Calculated properties

| crystal | space group | system | functional | remark | result |
|---|---|---|---|---|---|
| cubic Ta₆NiAl | Pm3̄ | - | PBEsol | - | density of states within about 0.2 eV of the Fermi energy 1.350 states/eV per atom; arithmetic mean of the Voigt and Reuss shear moduli 88.43 GPa; Hill Young's modulus EH 231.5 GPa; elastic constant C11 380.3 GPa; elastic constant C12 113.2 GPa; elastic constant C44 66.71 GPa |
| In3BAs2Sb2 | Pmm2 | - | PBEsol | - | density of states within about 0.2 eV of the Fermi energy 0.141 states/eV per atom; arithmetic mean of the Voigt and Reuss shear moduli 22.22 GPa; Hill Young's modulus EH 59.03 GPa; Hill-averaged Poisson ratio 0.328; Vickers hardness predicted by an empirical model 3.355 GPa; isotropic aggregate VP 3.880 km s⁻¹ |
| φ-AgIn₂ | I4/mcm | +0.75% uniaxial deformation along [001] | SCAN+rVV10 | - | density of states within about 0.2 eV of the Fermi energy 0.378 states/eV per atom |
| monoclinic FeTi₂Si₂ | C2/m | (001) biaxial strain, ε = -1% | AM05 | - | density of states within about 0.2 eV of the Fermi energy 0.549 states/eV per atom |
| YPd | Pm-3m | - | WC | - | density of states within about 0.2 eV of the Fermi energy 0.604 states/eV per atom; average vF 7.232 10⁵ m/s |
| CaP2S4 | I4/m | on the lattice of CaB2S4 | HSE06 | - | density of states within about 0.2 eV of the Fermi energy 0.246 states/eV per atom |
| orthorhombic PtNO₂F₆ | Cmmm | uniaxial strain ∥ [010]: +1.6%, transverse dimensions constant | LDA | - | density of states within about 0.2 eV of the Fermi energy 0.735 states/eV per atom; spin polarization around the Fermi energy -56.76 %; highest spin magnetic moment among all atomic sites 0.421 Bohr magnetons |
| rock-salt SnP | Fm-3m | - | AM05 | - | density of states within about 0.2 eV of the Fermi energy 0.320 states/eV per atom; average vF 13.93 10⁵ m/s |
| monoclinic NiSbSe₄ | C2/m | under 1 GPa | optB88-vdW | - | density of states within about 0.2 eV of the Fermi energy 0.616 states/eV per atom |
| rhombohedral Ir₃Te₄ | R3̄m | (112̄0) biaxial strain, ε = -1.6% | r2SCAN | - | density of states within about 0.2 eV of the Fermi energy 0.829 states/eV per atom; strain energy Es 3.226 meV atom⁻¹; avg. in-plane stress (+ = tension) -1.547 GPa |
| cubic Laves phase ErAl₂ | - | - | PBEsol | doubtful | density of states within about 0.2 eV of the Fermi energy 2.434 states/eV per atom |
| trigonal Ta₂HfS₂Se₄ | P3m1 | under 3 GPa | rev-vdW-DF2 | - | density of states within about 0.2 eV of the Fermi energy 0.611 states/eV per atom |
| tetragonal Co₃Pt | I4/mmm | - | PBEsol | - | density of states within about 0.2 eV of the Fermi energy 1.085 states/eV per atom; spin polarization around the Fermi energy -74.34 %; highest spin magnetic moment among all atomic sites 1.832 Bohr magnetons |
| rhombohedral KErO₂ | R3̄m | +1.6% uniaxial deformation along [0001] | LDA | doubtful | density of states within about 0.2 eV of the Fermi energy 2.122 states/eV per atom |
| orthorhombic Sn₂BAs | Cmcm | - | PBEsol | - | density of states within about 0.2 eV of the Fermi energy 0.436 states/eV per atom |
| orthorhombic Ti₂Ga | Cmcm | shear strain of +3% between the [001] and [100] directions | mBEEF | doubtful: the average over energy may be far from the value at the Fermi level itself, and can even change the other way | density of states within about 0.2 eV of the Fermi energy 0.910 states/eV per atom |
| monoclinic Sc₄GaSeS₂ | P2/m | - | HSE12s | - | density of states within about 0.2 eV of the Fermi energy 0.332 states/eV per atom |
| tetragonal AuSi₂ | I4/mmm | - | r2SCAN | - | density of states within about 0.2 eV of the Fermi energy 0.457 states/eV per atom; average vF 9.932 10⁵ m/s; relative energy E_rel (reference: Pbca structure) 477.3 meV atom⁻¹ |
| Ni5GeSi | P4/mmm | - | r2SCAN | - | density of states within about 0.2 eV of the Fermi energy 0.249 states/eV per atom |
| hexagonal ordered Ga₀.₅Al₀.₅Bi | P6₃mc | - | r2SCAN | doubtful | density of states within about 0.2 eV of the Fermi energy 0.374 states/eV per atom |
| Ti2MnSe3S3 | Cm | - | PBEsol | - | density of states within about 0.2 eV of the Fermi energy 0.257 states/eV per atom; spin polarization around the Fermi energy -22.26 %; highest spin magnetic moment among all atomic sites 2.801 Bohr magnetons |
| VNi | P4/mmm | -1% uniaxial strain along [001] | PBEsol | - | density of states within about 0.2 eV of the Fermi energy 0.952 states/eV per atom; average vF 3.661 10⁵ m/s; strain energy Es 1.140 meV atom⁻¹; σ_uniaxial (tensile > 0) -2.710 GPa |
| hexagonal YZnSn | P6₃/mmc | - | PBEsol | - | density of states within about 0.2 eV of the Fermi energy 0.452 states/eV per atom |
| cubic BaWSe₃ | Pm3̄m | - | r²SCAN+SOC | - | density of states within about 0.2 eV of the Fermi energy 0.521 states/eV per atom |